Calculated properties

crystal; space group; case; method; remark; result
Ti5Ru6Zn; Immm; neutral Zn-on-Ti antisite (site 1 of 3), 24-atom cell, from the pure elements; r2SCAN+SOC; doubtful: it includes the strain energy of another functional's geometry; defect formation enthalpy ΔHf 1.74 eV
Cd4MnS5; I-4; Se substituting for S (next to 3 Cd and 1 Mn), 1 in 15; PBEsol+DMFT; -; "largest persistent d-electron local moment in the paramagnet 4.804 μB; largest instantaneous d-shell magnetic moment 4.825 μB"
B20 FeSi; -; iridium atom occupying a silicon lattice site (Ir_Si), with 12.5% iridium; DFT (r2SCAN); -; "a 4.524 Å; average of the 13 shortest interatomic distances from the doping site 2.606 Å; relative variation of the volume per atom 8.442 %"
MgBrAt; C2/m; -; r2SCAN+D3(BJ); -; calculated minimum direct band gap 3.366 eV
Ta2MoSi2C5; P3m1; niobium atom occupying a tantalum lattice site (Nb_Ta) (site 1 of 2), with 25% niobium; v2-sregTM; -; D(E) averaged from about 0.4 eV below to about 0.4 eV above EF 0.434 states/eV per atom
KTiS2; R3m; neutral potassium vacancy defect (Vac_K), 28-atom supercell; DFT (r2SCAN); -; D(E) averaged from about 0.4 eV below to about 0.4 eV above EF 0.660 states/eV per atom
L21 TaCo2Al; -; (110) surface plane, slab thickness = 6.2 Å; DFT-PBEsol; -; E_vac − EF 4.60 eV
BaCuAg2In; I4mm; -; PET-OMat-S (machine-learned potential); doubtful: the cell and its end members may not have kept one structure; ΔH_mix relative to BaAg3In (I4mm) and BaCu3In (I4mm) 10.17 meV atom⁻¹
ScRu2CoGa4; R-3m; (11-20) surface, 4.2 Å film; DFT-PBEsol; -; surface energy per unit area 1.54 J m-2
Cd5Zn2S7; Cm; neutral sulfur vacancy defect (Vac_S) (site 4 of 7), 28-atom supercell; DFT (LDA); -; "calculated largest spacing between adjacent energy levels near the Fermi level 1.416 eV; calculated gap between the highest occupied and lowest unoccupied levels 1.416 eV"
Hf2Ni4ZnAl; P-3m1; (10-10) surface, 3.5 Å film; DFT (r2SCAN); -; calculated energy gap 0.00 eV
Sc8Si4TeSe3; R-3m; -; r2SCAN+SOC; doubtful: it includes the strain energy of another functional's geometry; ΔH_mix relative to Sc2SiTe (R-3m) and Sc2SiSe (R-3m) 13.27 meV atom⁻¹
LaFeSi2; Cmcm; -; PBEsol+DMFT; -; "largest persistent d-electron local moment in the paramagnet 0.331 μB; largest instantaneous d-shell magnetic moment 1.728 μB; effective mass enhancement 1.315"
MgHgSe2; P1; gold atom occupying a mercury lattice site (Au_Hg) (site 2 of 2), with 25% gold; DFT-PBEsol; doubtful: the moment doesn't fit the electron count, so bands are partly filled on this k-mesh; "total spin moment ms of the cell 0.580 μB; maximum atom-resolved spin moment 0.124 μB"
Sc5Si3; I4/mcm; (101) surface plane, slab thickness = 9.5 Å; DFT-PBEsol; -; surface energy per unit area 1.45 J m-2
Hf2FeN2; I4/mmm; -; DFT-PBEsol; -; volume 11.3 A^3/atom
Sc2CuSi3; Fmmm; Y substituting for Sc (next to 2 Cu and 10 Si), 1 in 12; hybrid DFT (HSE06); doubtful: it includes the strain energy of another functional's geometry; ΔE_sub -0.34 eV
Ca2Pd6Ge3; P-62m; (10-10) surface plane, slab thickness = 6.3 Å; WC; -; D(E) averaged from about 0.2 eV below to about 0.2 eV above EF 0.465 states/eV per atom
VAl4O7; Cmcm; Ta substituting for V, 1 in 4; DFT-PBEsol; -; ΔE_sub 1.95 eV
MgCdTe2; R3m; -; DFT (LDA); doubtful: it includes the strain energy of another functional's geometry; formation energy from the elements -0.56 eV per atom
Sn4Hg2Se2STe3; Pm; -; SCAN+rVV10; -; "optical absorption threshold at 10 per micron 1.133 eV; reflectivity at 589 nm 50.84 %; refractive index at 589 nm 3.695; 589 nm extinction coefficient 2.832; refractive index at 193 nm 1.298; 193 nm extinction coefficient 1.731"
SrPtWO6; P312; neutral fluorine in an interstitial position (F_i), 27-atom supercell; r2SCAN+D3(BJ)-ATM; -; "total spin moment ms of the cell 1 μB; maximum atom-resolved spin moment 0.397 μB"
CuCNS; P63mc; Ta substituting for Cu, 1 in 8; HLE17; -; total spin moment ms of the cell 2.001 μB
ZrNbW2N4; P-6m2; (11-20) surface plane, slab thickness = 7.3 Å; hybrid DFT (HSE06); -; E_vac − EF 4.03 eV
Cr3Rh4; I4/mmm; (100) surface, 6.6 Å film; r2SCAN+rVV10; doubtful; "spin polarisation near the Fermi level 24.20 %; maximum atom-resolved spin moment 3.212 μB"
NaO; P-6m2; -; MACE-MPA-0+D3(BJ) (machine-learned potential); -; bulk elastic modulus 52 GPa
SnSi7C2Ge6; Imm2; neutral antisite tin on the silicon sublattice (Sn_Si) (next to 4 Ge), 32-atom host supercell, chemical potentials taken from the elemental phases; DFT (r2SCAN); -; defect formation enthalpy ΔHf 1.34 eV
HfSb2; P4/nmm; neutral hafnium vacancy defect (Vac_Hf), 24-atom cell, Sb-rich growth conditions; optB88-vdW; doubtful: it includes the strain energy of another functional's geometry; defect formation enthalpy ΔHf 1.32 eV
LaScRhSi2; I-4m2; -; DFT-PBEsol; -; D(E) averaged from about 0.4 eV below to about 0.4 eV above EF 0.429 states/eV per atom
Cu3Au-type MnPd3; -; (111) surface plane, slab thickness = 11.1 Å; HISS; -; calculated energy gap 0.00 eV
Rh3P2; C222; sulfur atom occupying a phosphorus lattice site (S_P), 1 of 12 replaced; hybrid DFT (HSE06); -; D(E) averaged from about 0.4 eV below to about 0.4 eV above EF 0.323 states/eV per atom
Pb3SSe2; P21/m; -; hybrid DFT (HSE06); -; shortest interatomic distance d_min 3.001 Å